Al₅Ni₂Co₂Ru [Amm2] by PBEsol → formation energy from the elements -0.64 eV/atom
strontium orthostannate (Sr₂SnO₄) [Cmce] by SevenNet-l3i5 (machine-learned potential) → formation energy from the elements -2.39 eV/atom
Nb₂AsP [Cm] by PET-MAD-S 1.6 (machine-learned potential) → formation energy from the elements -0.95 eV/atom
Ti2Ta2AlC3 [P3m1] by PBEsol → formation energy from the elements -0.78 eV/atom
GaInPAs [Pmm2] by PBEsol → formation energy from the elements -0.25 eV/atom
WCoCa₂O₆ [Fm3̄m] by PBEsol (remark: doubtful: the cell isn't fully relaxed) → formation energy from the elements -2.31 eV/atom
Al₂Co₃Ti [Cmmm] by PBEsol → formation energy from the elements -0.60 eV/atom
CoSrN₂ [Cmce] by PET-OMat-S (machine-learned potential) → formation energy from the elements -0.35 eV/atom